Calculated properties

Calculations on the exchange reaction IrCl₃(g) + SiH₂I₂(g) → IrCl₂I(g) + SiH₂ClI(g) with PBE0-D3(BJ)//ωB97X-D3(BJ) (remark: not checked against measurements; strong spin-orbit coupling is left out) yield a H(TS) − H(separated reactants) at 298 K on the triplet (S = 1) surface of -57.3 kJ mol⁻¹. With r2SCAN-D4//ωB97X-D3(BJ), we obtain for the gas-phase protolysis TiCpCl3 + HCOOH → Ti(HCOO)Cl3 + CpH (remark: the same calculation in ωB97M-V missed its lab check on activation energies) a H(TS) − H(separated reactants) at 298 K on the singlet (S = 0) surface of 91.7 kJ mol⁻¹. Calculations on the gas-phase abstraction Rh(MeCp)(chd) + F → Rh(cyclo[CH2CHCHCHCHCH])(MeCp) + HF (chd: 1,3-cyclohexadiene) with ωB97M-V//ωB97X-D3(BJ) (remark: this method missed its lab check on activation energies) yield a doublet TS enthalpy relative to isolated reactants (T = 298 K) of -157.1 kJ mol⁻¹. With PBE0-D3(BJ)//ωB97X-D3(BJ), we obtain for the gas-phase formation of Ti(OH)<sub>3</sub>Br and HBr from Ti(OH)<sub>2</sub>Br<sub>2</sub> and H<sub>2</sub>O by protonolysis (remark: the same calculation in ωB97M-V missed its lab check on activation energies; the saddle lies below the separated products) a H(TS) − H(separated reactants) at 298 K on the singlet (S = 0) surface of 15.7 kJ mol⁻¹. Calculations on the gas-phase protolysis NbF2I3 + HI → NbFI4 + HF with PBE0-D3(BJ)//ωB97X-D3(BJ) (remark: the same calculation in ωB97M-V missed its lab check on activation energies) yield a H(TS) − H(separated reactants) at 298 K on the singlet (S = 0) surface of 42.9 kJ mol⁻¹. Calculations on the gas-phase abstraction Mo((CH3)3CN)2Cl2 + H → Mo(CH3C(CH2)(CH3)N)((CH3)3CN)Cl2 + H2 with ωB97M-V//ωB97X-D3(BJ) (remark: this method missed its lab check on activation energies) yield a doublet TS enthalpy relative to isolated reactants (T = 298 K) of 42.0 kJ mol⁻¹. Calculations on the gas-phase formation of B(NH<sub>2</sub>)<sub>3</sub> and HCl from BCl(NH<sub>2</sub>)<sub>2</sub> and NH<sub>3</sub> by protonolysis with PW6B95-D3(BJ)//ωB97X-D3(BJ) (remark: the same calculation in ωB97M-V missed its lab check on activation energies) yield a H(TS) − H(separated reactants) at 298 K on the singlet (S = 0) surface of 44.5 kJ mol⁻¹. Calculations on the gas-phase formation of SiCl<sub>2</sub>I<sub>2</sub> and H<sub>2</sub> from SiHClI<sub>2</sub> and HCl by protonolysis with ωB97M-V//ωB97X-D3(BJ) (remark: this method missed its lab check on activation energies) yield a H(TS) − H(separated reactants) at 298 K on the singlet (S = 0) surface of 172.3 kJ mol⁻¹. Calculations on the gas-phase protolysis SiH(CH3)3 + PH3 → CH3SiH(CH3)PH2 + CH4 with PBE0-D3(BJ)//ωB97X-D3(BJ) (remark: the same calculation in ωB97M-V missed its lab check on activation energies) yield a H(TS) − H(separated reactants) at 298 K on the singlet (S = 0) surface of 252.5 kJ mol⁻¹. Calculations on the vapor-phase conversion of YCl<sub>3</sub> and CH<sub>3</sub> into YCl<sub>2</sub> and CH<sub>3</sub>Cl by an abstraction mechanism with PW6B95-D3(BJ)//ωB97X-D3(BJ) (remark: the same calculation in ωB97M-V missed its lab check on activation energies; the saddle lies below the separated products) yield a doublet TS enthalpy relative to isolated reactants (T = 298 K) of 116.0 kJ mol⁻¹. With PBE0-D3(BJ)//ωB97X-D3(BJ), we obtain for the gas-phase ligand exchange MoCp2Cl2 + BH3 → MoHCp2Cl + BH2Cl (remark: not checked against measurements) a H(TS) − H(separated reactants) at 298 K on the singlet (S = 0) surface of 31.4 kJ mol⁻¹. With PW6B95-D3(BJ)//ωB97X-D3(BJ), we obtain for the gas-phase formation of Ga(CH<sub>3</sub>S)(CH<sub>3</sub>)<sub>2</sub> and CH<sub>4</sub> from Ga(CH<sub>3</sub>)<sub>3</sub> and CH<sub>3</sub>SH by protonolysis (remark: the same calculation in ωB97M-V missed its lab check on activation energies) a H(TS) − H(separated reactants) at 298 K on the singlet (S = 0) surface of 38.5 kJ mol⁻¹. Calculations on the gas-phase formation of Sn(OOH)Cl<sub>3</sub> and HCl from SnCl<sub>4</sub> and H<sub>2</sub>O<sub>2</sub> by protonolysis with PBE0-D3(BJ)//ωB97X-D3(BJ) (remark: the same calculation in ωB97M-V missed its lab check on activation energies; the saddle lies below the separated products) yield a H(TS) − H(separated reactants) at 298 K on the singlet (S = 0) surface of 57.8 kJ mol⁻¹. With r2SCAN-D4//ωB97X-D3(BJ), we obtain for the gas-phase formation of Ti(PH<sub>2</sub>)F<sub>3</sub> and HF from TiF<sub>4</sub> and PH<sub>3</sub> by protonolysis (remark: the same calculation in ωB97M-V missed its lab check on activation energies; the saddle lies below the separated products) a H(TS) − H(separated reactants) at 298 K on the singlet (S = 0) surface of 140.5 kJ mol⁻¹. With ωB97M-V//ωB97X-D3(BJ), we obtain for the gas-phase formation of Mo(OH)<sub>2</sub>F<sub>4</sub> and HF from Mo(OH)F<sub>5</sub> and H<sub>2</sub>O by protonolysis (remark: this method missed its lab check on activation energies) a H(TS) − H(separated reactants) at 298 K on the singlet (S = 0) surface of 46.8 kJ mol⁻¹. Calculations on the gas-phase reaction HfCp2Cl2 + cyclo[NHSiH2NHSiH2] → Hf(NHSiH2NHSiH2(cyclo[CHCHCHCHCH]))CpCl2 (second reactant: a molecular model of a silazane ring of two Si; surface modeled: silicon nitride) with ωB97M-V//ωB97X-D3(BJ) (remark: not checked against measurements; another of the model's groups binds in the highest saddle, which may lie too low; a structure keeps a stray imaginary mode; part of the path wasn't followed, so the barrier may be higher) yield a H(TS) − H(separated reactants) at 298 K on the singlet (S = 0) surface of 76.9 kJ mol⁻¹. With ωB97M-V//ωB97X-D3(BJ), we obtain for the gas-phase protolysis Hf(N(CH3)2)4 + (CH3)2NNH2 → Hf(CH3N(CH3)NH)(N(CH3)2)3 + HN(CH3)2 (remark: this method missed its lab check on activation energies) a H(TS) − H(separated reactants) at 298 K on the singlet (S = 0) surface of -28.9 kJ mol⁻¹. Calculations on the gas-phase formation of SiBr<sub>2</sub>(OCH<sub>3</sub>)<sub>2</sub> and HBr from SiBr<sub>3</sub>OCH<sub>3</sub> and CH<sub>3</sub>OH by protonolysis with PW6B95-D3(BJ)//ωB97X-D3(BJ) (remark: the same calculation in ωB97M-V missed its lab check on activation energies) yield a H(TS) − H(separated reactants) at 298 K on the singlet (S = 0) surface of 49.0 kJ mol⁻¹. With r2SCAN-D4//ωB97X-D3(BJ), we obtain for the gas-phase protolysis Rh(CH2CHCHCH2)Cp + CH<sub>3</sub>SH → Rh(CH<sub>2</sub>CHCHCH<sub>2</sub>)(CH<sub>3</sub>S) + CpH (remark: the same calculation in ωB97M-V missed its lab check on activation energies; the saddle lies below the separated products; part of the path wasn't followed, so the barrier may be higher) a H(TS) − H(separated reactants) at 298 K on the singlet (S = 0) surface of 61.8 kJ mol⁻¹. Calculations on the gas-phase abstraction Ir(EtCp)(CO)2 + O → Ir(cyclo[C(CH2CH2)CHCHCHCH])(CO)2 + OH with ωB97M-V//ωB97X-D3(BJ) (remark: this method missed its lab check on activation energies; the saddle lies below the separated products) yield a H(TS) − H(separated reactants) at 298 K on the triplet (S = 1) surface of -18.0 kJ mol⁻¹. With PW6B95-D3(BJ)//ωB97X-D3(BJ), we obtain for the gas-phase protolysis MoOCl3 + (CH3)3CNH2 → MoO((CH3)3CNH)Cl2 + HCl (remark: the same calculation in ωB97M-V missed its lab check on activation energies) a doublet TS enthalpy relative to isolated reactants (T = 298 K) of 18.9 kJ mol⁻¹. With PW6B95-D3(BJ)//ωB97X-D3(BJ), we obtain for the gas-phase abstraction Ru(CH2CHCHCH2)(PhEt) + Br → Ru(cyclo[C(CHCH3)CHCHCHCHCH])(CH2CHCHCH2) + HBr (PhEt: ethylbenzene) (remark: the same calculation in ωB97M-V missed its lab check on activation energies; the saddle lies below the separated products) a doublet TS enthalpy relative to isolated reactants (T = 298 K) of -29.1 kJ mol⁻¹. Calculations on the gas-phase protolysis Hf(OH)I3 + H2O → Hf(OH)2I2 + HI with CCSD(T)//ωB97X-D3(BJ) (remark: the same calculation in ωB97M-V missed its lab check on activation energies; its basis overbinds saddles with such heavy atoms, so the barrier is probably too low) yield a H(TS) − H(separated reactants) at 298 K on the singlet (S = 0) surface of 21.7 kJ mol⁻¹. Calculations on the gas-phase ligand-exchange reaction SiH<sub>2</sub>ClCH<sub>3</sub> + Al(CH<sub>3</sub>)<sub>3</sub> → SiH<sub>2</sub>(CH<sub>3</sub>)<sub>2</sub> + Al(CH<sub>3</sub>)<sub>2</sub>Cl with CCSD(T)//ωB97X-D3(BJ) (remark: not checked against measurements) yield a H(TS) − H(separated reactants) at 298 K on the singlet (S = 0) surface of 81.1 kJ mol⁻¹.